DFT results

TiMoS4 (P-6m2), ε_[1-100] = +1.5%, uniaxial / LAK (remark: doubtful: the average over energy may be far from the value at the Fermi level itself, and can even change the other way) / DOS within ~0.2 eV of E_F 0.141 states/eV per atom
Ti6GaSb (P-6m2), 10 GPa / DFT-LDA / DOS within ~0.2 eV of E_F 0.962 states/eV per atom
PtBi (Pm-3m) / r2SCAN meta-GGA / DOS within ~0.2 eV of E_F 0.382 states/eV per atom
ZrTaCSi (R3m) / DFT (PBEsol) / DOS within ~0.2 eV of E_F 0.618 states/eV per atom / average v_F 4.190 10⁵ m/s
Na2ReMoO6 (R-3) / r2SCAN+rVV10 / DOS within ~0.2 eV of E_F 0.272 states/eV per atom
TaSiAs (P4/nmm) / DFT (PBE) / DOS within ~0.2 eV of E_F 0.262 states/eV per atom
Ag3Cu3Sn2 (Pmm2), -1.5% (100) biaxial strain / DFT (PBEsol) / DOS within ~0.2 eV of E_F 0.245 states/eV per atom / mean in-plane stress (negative in compression) -2.457 GPa
PdCuSnBi (P3m1), lattice parameters set to AuCuSnBi values / DFT (PBEsol) / DOS within ~0.2 eV of E_F 0.420 states/eV per atom